| compound | space group | functional | remark | result |
|---|---|---|---|---|
| monoclinic Bi4In9Ga3S24 | No. 6 | HSE06 | - | theoretical band gap with spin-orbit coupling 2.31 eV |
| triclinic Ba3Pt4Bi4 | No. 2 | r²SCAN+rVV10 | - | electrons per atom (filled shells, Ba 5p) 6.0; band centre from the Fermi level (filled shells, Ba 5p) -13.66 eV; electrons per atom (filled shells, Pt 5d) 9.3; band centre from the Fermi level (filled shells, Pt 5d) -2.87 eV; electrons per atom (filled shells, Bi 6s) 1.8; band centre from the Fermi level (filled shells, Bi 6s) -11.20 eV |
| tetragonal La2MnRh4Ge3 | No. 115 | r2SCAN | metallic, and in good metals electrons carry most of the heat | bulk over shear modulus 3.24; longitudinal sound speed 4.69 km/s; transverse sound speed 2.19 km/s; mean sound speed 2.47 km/s; Debye temperature 278 K; minimum lattice thermal conductivity 0.72 W/(m K) |
| orthorhombic La2PdO4 | No. 64 | r2SCAN | - | nearest neighbours (Pd–O) 2.06 Å; nearest neighbours (La–O) 2.36 Å |
| orthorhombic Hf3GeB | No. 63 | r2SCAN | - | plasma frequency 3.35 eV; rms Fermi velocity 3.93 ×10⁵ m/s; resistivity times mean free path 18.2 ×10⁻¹⁶ Ω m²; lowest plasma frequency 2.60 eV; highest plasma frequency 4.45 eV; resistivity times mean free path along best axis 10.7 ×10⁻¹⁶ Ω m² |
| monoclinic Ba2MnNpS6 | No. 12 | r2SCAN | - | mean Bader basin volume (Ba) 26.8 Å³; mean Bader basin volume (Mn) 10.2 Å³; mean Bader basin volume (Np) 17.2 Å³; mean Bader basin volume (S) 27.4 Å³ |
| 2H-CuCrO2 | - | r²SCAN+U | - | hole mass (in the ab plane) 2.5 m_e; hole mass (along c) 11 m_e |
| tetragonal Sn3O4 | No. 135 | r²SCAN shifted to the HSE06 gap | - | theoretical onset above band gap 0.10 eV; onset of direct absorption at 10 per μm 3.09 eV; direct absorption at 589 nm 0.00 per μm; efficiency of an ideal solar cell 0.5 μm thick by direct absorption 12.3 % |
| monoclinic Y6P2Te3Se | No. 12 | r²SCAN+rVV10 | - | mean Bader basin volume (Y) 16.2 Å³; mean Bader basin volume (P) 31.5 Å³; mean Bader basin volume (Te) 39.5 Å³; mean Bader basin volume (Se) 32.0 Å³ |
| cubic TcAl12 | No. 204 | r2SCAN | - | formation energy -0.2 eV/atom |
| tetragonal Y5SbTe4 | No. 139 | HSE06 | - | theoretical band gap 0.0 eV |
| tetragonal Pt2AuIn | No. 139 | r2SCAN | - | bulk modulus 188 GPa |
| cubic Na2PdH6 | No. 225 | r²SCAN+SOC | - | r2SCAN gap with the coupling 3.23 eV |
| La2Ru2Zn15 | R-3m | r2SCAN | - | mean Bader basin volume (La) 22.1 Å³; mean Bader basin volume (Ru) 18.2 Å³; mean Bader basin volume (Zn) 15.0 Å³ |
| tetragonal Ba2AgTe4 | No. 115 | r²SCAN+rVV10 | - | elastic constant (C11) 69.0 GPa; elastic constant (C12) 36.0 GPa; elastic constant (C13) 31.7 GPa; elastic constant (C33) 41.5 GPa; elastic constant (C44) 21.0 GPa; elastic constant (C66) 30.5 GPa |
| orthorhombic Yb3SiO | No. 62 | r2SCAN | - | states at the Fermi level 0.35 per eV per atom |